Simulation summary

CuSrF₄ (Cmc2₁) | r2SCAN and HSE06 | strongest IR peak position: 243 cm-1 | intensity of the strongest IR band: 256 km/mol | summed IR intensity ΣI_IR: 1283 km/mol | highest infrared-active longitudinal optical mode frequency: 570 cm-1
YScO2Te (P21/m) | r2SCAN | √⟨u²⟩ per Cartesian component for Y at 0 K: 0.036 Å | √⟨u²⟩ per Cartesian component for Sc at 0 K: 0.043 Å | √⟨u²⟩ per Cartesian component for O at 0 K: 0.054 Å | √⟨u²⟩ per Cartesian component for Te at 0 K: 0.039 Å
YGaS3 (Ama2) | r2SCAN and r2SCAN+rVV10 | refractive index for polarisation parallel to the a-axis: 2.338 | refractive index nb (E ∥ b): 2.038 | nc: 2.332
CrCa₃N₃ (Cmcm) | r2SCAN (remark: without LO-TO splitting) | maximum zone-center phonon frequency (no LO-TO splitting): 782 cm-1
Sm₂OS₂ (P2₁/c), at 600 K | r2SCAN | upper cut-off frequency enclosing 50% of the integrated spectral thermal conductivity κ(ω) for 100 nm grains: 53 cm-1 | upper cut-off frequency enclosing 90% of the integrated spectral thermal conductivity κ(ω) for 100 nm grains: 156 cm-1
hexagonal Gd2O2S (P-3m1), at 300 K | r2SCAN | ω at 50% κph accumulation: 65 cm-1 | ω at 90% κph accumulation: 140 cm-1
Ho2Ru2O7 (Fd-3m) | PBEsol+U | highest infrared-active longitudinal optical mode frequency: 694 cm-1
BeAl2SiN4 (I-42m) | r2SCAN | √⟨u²⟩ per Cartesian component for Be at 298 K: 0.070 Å | √⟨u²⟩ per Cartesian component for Al at 298 K: 0.053 Å | √⟨u²⟩ per Cartesian component for Si at 298 K: 0.050 Å | √⟨u²⟩ per Cartesian component for N at 298 K: 0.056 Å